Simulation summary

[GGA-PBE] MgZnO2 (R-3m), neutral O vacancy, 28-atom cell, from the pure elements (remark: doubtful: it includes the strain energy of another functional's geometry): formation energy E_f = 5.18 eV
[MACE-MPA-0 (machine-learned potential)] MgNiH2 (P4/mmm), neutral Mg vacancy, under +1% of biaxial strain in the (001) plane (on the ordered crystal's own axes), 32-atom cell, from the pure elements: formation energy E_f = 0.96 eV
[PET-MAD-S 1.6 (machine-learned potential)] Cd3BeS2Se2 (Cmm2), neutral Cd antisite on the Be site, 32-atom supercell, referenced to the pure elements: formation energy E_f = 0.52 eV
[GGA-PBEsol] FeN (I-4m2), neutral H interstitial, under +2.4% of biaxial strain in the (001) plane, 32-atom cell, Fe-rich: formation energy E_f = 0.34 eV
[revPBE] MgLaAuAl (F-43m), neutral La antisite on the Al site, 32-atom supercell, referenced to the pure elements: formation energy E_f = 1.26 eV
[MACE-MPA-0 (machine-learned potential)] SiGe5N8 (Pm), neutral Ge interstitial, 28-atom supercell, referenced to the pure elements: formation energy E_f = 3.30 eV
[DFT-LDA] Sn2SiGe7 (Cm), neutral Ge vacancy (site 7 of 7), 30-atom supercell, referenced to the pure elements (remark: doubtful: it includes the strain energy of another functional's geometry): formation energy E_f = 3.08 eV
[MACE-MPA-0 (machine-learned potential)] Al4AsP3 (P-43m), neutral As antisite on the P site, 32-atom supercell, referenced to the pure elements: formation energy E_f = 0.31 eV
[r2SCAN+D3(BJ)] LuSH (P4/nmm), neutral H interstitial, 24-atom cell, from the pure elements (remark: doubtful: the cell, or its vacuum, may be too small for this result): formation energy E_f = 2.18 eV
[r2SCAN meta-GGA] Al2SiO5 (Pnnm), neutral O vacancy (site 2 of 4), 32-atom cell, from the pure elements (remark: doubtful): formation energy E_f = 6.22 eV
[PET-OMat-S (machine-learned potential)] CoNiSi (F-43m), neutral Ni vacancy, 24-atom cell, from the pure elements: formation energy E_f = -0.75 eV
[SevenNet-0 (machine-learned potential)] PdSeS (P21/c), neutral Pd vacancy (site 2 of 2), 24-atom cell, from the pure elements (remark: doubtful: it includes the strain energy of another functional's geometry): formation energy E_f = 1.11 eV
[revPBE] chromium(III) fluoride (CrF3) (R-3c), neutral H interstitial defect, 32-atom simulation cell, Cr-rich chemical potentials (remark: doubtful: it includes the strain energy of another functional's geometry): formation energy E_f = 1.53 eV
[revTPSS] Li2AgIn (F-43m), neutral Ag vacancy, 32-atom supercell, referenced to the pure elements (remark: doubtful: it includes the strain energy of another functional's geometry): formation energy E_f = 1.12 eV
[optB88-vdW] PtSeTe (P3m1), neutral Se antisite on the Pt site, 27-atom supercell, referenced to the pure elements (remark: doubtful: it includes the strain energy of another functional's geometry): formation energy E_f = 1.46 eV
[MACE-MPA-0 (machine-learned potential)] silver pertechnetate (AgTcO4) (I4_1/a), neutral Ag vacancy, 24-atom supercell, referenced to the pure elements: formation energy E_f = 0.44 eV
[r2SCAN meta-GGA] magnesium titanate (MgTiO3) (C2/m), neutral Ti vacancy, 30-atom supercell, referenced to the pure elements: formation energy E_f = 15.21 eV
[PET-OMat-S (machine-learned potential)] GaAl (Pm), neutral Al vacancy (next to 8 Al and 4 Ga), 32-atom simulation cell, Ga-rich chemical potentials: formation energy E_f = 0.50 eV
[PET-MAD-S 1.6+D3(BJ) (machine-learned potential)] Al4SeS3 (P3m1), neutral S vacancy (site 1 of 3), 32-atom cell, from the pure elements: formation energy E_f = 4.29 eV
[revPBE+D3(BJ)] Sb2Te3 (R-3m), neutral Te vacancy (3-fold site), under -1% of biaxial strain in the (0001) plane, 35-atom cell, Sb-rich (remark: doubtful: it includes the strain energy of another functional's geometry): formation energy E_f = 1.39 eV
[GGA-PBEsol] HfZrO4 (P21/m), neutral Hf vacancy, 24-atom cell, from the pure elements: formation energy E_f = 14.23 eV
[MACE-MPA-0 (machine-learned potential)] GaAl3As2SbP (Pm), neutral As interstitial, 32-atom cell, from the pure elements: formation energy E_f = 2.33 eV
[GGA-PBEsol] GaAlP2 (R3m), neutral P-on-Al antisite, 28-atom cell, from the pure elements (remark: doubtful: it includes the strain energy of another functional's geometry): formation energy E_f = 2.97 eV
[MACE-MPA-0 (machine-learned potential)] Ba2ScTaO6 (Pmm2), neutral O vacancy (site 4 of 5), 30-atom supercell, referenced to the pure elements: formation energy E_f = 6.35 eV